Formula	Space group	Functional	Remark	Result
rhombohedral La2NiSi	R3m, rhombohedral	r2SCAN	doubtful: two programs disagree under PBEsol	c-axis lattice parameter 17.74 Å
Zr3MoSi2	Fmm2	MACE-MPA-0 (machine-learned potential)	-	lowest ω_opt(Γ) (< 0 if imaginary) 35.12 cm-1
trigonal GaAl3As3Sb	P3m1, trigonal	B1WC	-	calculated band gap 0.98 eV
defect zincblende Si3P4	-	MACE-MPA-0+D3(BJ) (machine-learned potential)	-	lowest ω_opt(Γ) (< 0 if imaginary) 115.6 cm-1